GGA-PBEsol gives V2CoNiSi2 [P-4m2, No. 115] (remark: doubtful) a largest on-site spin moment of 0.001 μ_B and a spin polarization near the Fermi level of 11.29 %.
GGA-PBEsol predicts that a Pt substitutional on Co (Pt_Co) in MgZrIrCo [F-43m, No. 216] (1 in 8) (remark: doubtful: the cells may be in different spin or electronic states, so their differences needn't come from the stated change) has an energy of substitution of -1.36 eV.
HSE gives TaNbWMo3 [P21/m] a computed bandgap energy of 0.00 eV.
optPBE-vdW gives a (0001)-oriented surface of Pt6Zn8Al [R-3, No. 148] (10.3 Å film) a D(E) averaged from about 0.2 eV below to about 0.2 eV above E_F of 0.407 states/eV per atom.
r²SCAN gives a (010)-oriented surface of Mg2PtAg3O6 [C2/m, No. 12] (13.8 Å film) an E_vac − E_F of 5.00 eV.
GGA-PBEsol predicts that a (101)-oriented surface of NbRh [P4/mmm, No. 123] (6.8 Å film) has an E_vac − E_F of 4.72 eV.
r²SCAN gives a neutral C interstitial in CoPtNi3Al3 [Pm] (24-atom cell) a D(E) averaged from about 0.4 eV below to about 0.4 eV above E_F of 0.499 states/eV per atom.
MGGAC gives RbFeGaF6 [P312, No. 149] a largest on-site spin moment of 3.750 μ_B.